Simulation summary

Ni3 Sb1 in Pmmn | DFT-PBEsol | density of states within about 0.2 eV of the Fermi energy: 0.716 states/eV per atom
Ba2 Hg1 Mn1 S4 in P4/mmm, +3% shear strain between [100] and [001] | revPBE | density of states within about 0.2 eV of the Fermi energy: 0.229 states/eV per atom | spin polarization near the Fermi level: -71.77 % | maximum atom-resolved spin moment: 3.905 Bohr magnetons
wurtzite BP | rev-vdW-DF2 | directional harmonic mean hole mass ⟨1/m$_{h}$*⟩⁻¹: 0.370 m_0 | G$_{H}$: 163.2 GPa | Hill Young's modulus E$_{H}$: 366.4 GPa | elastic tensor component C$_{11}$: 403.3 GPa | elastic tensor component C$_{12}$: 56.65 GPa [measured: BP (F-43m): shear modulus 136 GPa, Young's modulus 324 GPa]
In2PAs in P-4m2 | rSCAN (remark: doubtful: it includes the strain energy of another functional's geometry) | E$_{f}$: -0.38 eV per atom
Pt3 Te8 W1 in Imm2 | r2SCAN+rVV10 | density of states within about 0.4 eV of the Fermi energy: 0.580 states/eV per atom
Ca1 F2 in Pnma | PBEsol+D3(BJ) | directional harmonic mean hole mass ⟨1/m$_{h}$*⟩⁻¹: 2.181 m_0
wurtzite BeO | DFT-PBE | E$_{f}$: -2.74 eV per atom [measured: formation enthalpy -599 kJ/mol (298 K)]
I6 Na1 Rb1 Sn2 in P4/mmm | DFT-PBE | E$_{f}$: -0.88 eV per atom
O6 Pb2 Sn1 Ti1 in Fm$\bar{3}$m | DFT-PBE (remark: doubtful: it includes the strain energy of another functional's geometry) | E$_{f}$: -1.85 eV per atom
Mg1 O2 Zn1 in C2/m, +2% uniaxial strain along [010] | DFT-r2SCAN | unit-cell edge length a: 15.48 Å | b lattice parameter: 3.058 Å | c: 5.153 Å | ρ: 5.256 g/cm³ | mean NN distance: 2.096 Å | shortest Zn–X distance (X in the first shell): 2.100 Å
nantokite (CuCl) | DFT-PBE | calculated bandgap energy: 0.53 eV [measured: band gap 3.4 eV]
TaWS4, sheet, +3.6% biaxial strain in its plane | DFT-r2SCAN | calculated bandgap energy: 0.00 eV
Al1 B1 Sb2 in R3m, +0.75% biaxial strain in the (0001) plane | PET-MAD-S 1.6 (machine-learned potential) | strain energy E$_{s}$: 1.068 meV/atom | avg. in-plane stress (+ = tension): 0.958 GPa
Hf1 N1 Zr1 in Cmmm, -2% uniaxial strain along [010] | DFT-PBEsol | density of states within about 0.2 eV of the Fermi energy: 0.458 states/eV per atom | strain energy E$_{s}$: 6.277 meV/atom | longitudinal stress in uniaxial tension (+) or compression (−): -6.622 GPa
wurtzite ZnS, started as wurtzite | DFT-PBEsol | static ε$_{r}$: 8.8 [measured: ZnS (phase not stated): static permittivity 8.6]
C1 Hf3 N2 in P6$_{3}$22, +0.8% biaxial strain in the (0001) plane | PET-MAD-S 1.6 (machine-learned potential) | strain energy E$_{s}$: 2.525 meV/atom | avg. in-plane stress (+ = tension): 4.197 GPa
ScTaC2 in P63/mmc | DFT-PBE | volume per atom: 11.8 Å³/atom
Pb6C5Ge in Cm | PET-OMat-S (machine-learned potential) | G$_{H}$: 42.36 GPa | Hill Young's modulus E$_{H}$: 105.5 GPa
TaMoIn6 in P4/mmm, +1.5% biaxial strain in the (100) plane | SevenNet-l3i5 (machine-learned potential) | volume per atom: 20.8 Å³/atom
fcc Pd | DFT (LDA) | compression modulus: 228 GPa [measured: bulk modulus 195 GPa (fcc, 0 K)]
NaAgCl2 in P4/mmm | DFT-PBEsol | unit-cell edge length a: 3.893 Å | c: 5.489 Å | ρ: 4.027 g/cm³ | mean NN distance: 2.745 Å
15R-SiC | DFT-PBEsol | ρ: 3.086 g/cm³ | mean NN distance: 1.818 Å | unit-cell edge length a: 2.924 Å | c: 43.72 Å | average distance from the C site to its 4 nearest neighbors: 1.790 Å [measured: density 3.21 g/cm³ (15R), a = 3.073, c = 37.7 Å (15R)]
Ga1 Sb1 in P4/mmm | DFT-r2SCAN (remark: doubtful) | mean Fermi speed: 8.802 10⁵ m/s
Al3 C5 Nb3 in P6$_{3}$/mmc | DFT-PBEsol | ρ: 5.727 g/cm³ | mean NN distance: 2.084 Å | unit-cell edge length a: 3.246 Å | c: 26.67 Å | average distance from the Nb site to its 6 nearest neighbors: 2.287 Å
CdCl2 in R-3m, +1.5% shear strain between [1-100] and [0001] | MACE-MPA-0+D3(BJ) (machine-learned potential) (remark: without LO-TO splitting) | highest optical phonon frequency at Γ: 229 cm^-1
C1 Mo1 in P6$_{3}$/mmc, at 10 GPa | DFT-PBE | volume per atom: 10.2 Å³/atom
Al1 Cl2 Pd3 Ti2 in I$\bar{4}$m2 | PBE+D3(BJ) | E$_{f}$: -0.70 eV per atom
Pt1 Si1 Ti1 in F$\bar{4}$3m | optB88-vdW | volume per atom: 17.1 Å³/atom
Se2 W1, 2D sheet, on the lattice of WS2 | revPBE | EA: 3.38 eV
Ag1 Al1 O2 in R$\bar{3}$m | mBJ (remark: doubtful) | directional harmonic mean hole mass ⟨1/m$_{h}$*⟩⁻¹: 1.438 m_0
Ga2Al2PAs3 in Cm, +1% uniaxial strain along [100] | DFT-PBEsol | volume per atom: 22.3 Å³/atom
Ag3 Au1 Ga1 In3 in Amm2, -3% biaxial strain in the (010) plane, other dimensions held | rSCAN | density of states within about 0.2 eV of the Fermi energy: 0.306 states/eV per atom